Computed values

formula; symmetry; theory; volume [Å³/atom]
Au2AgPd4; C2/c, No. 15; PET-OMAD-S (machine-learned potential); 15.5
TiBr2; Cm, No. 8; HSE06+D3; 22.7
GaZr3N; Cmcm, No. 63; PBEsol; 16.7
GaInAu3Sb; P2_1/m, No. 11; r2SCAN; 20.6
CrRbSe2; R3m, No. 160; HSE06; 24.9
La2CoPdC; P4/mmm; r2SCAN; 20.3
Zr3C2N; C2/m, No. 12; PBEsol; 12.5
MoPt4; I4/m; r2SCAN; 15.2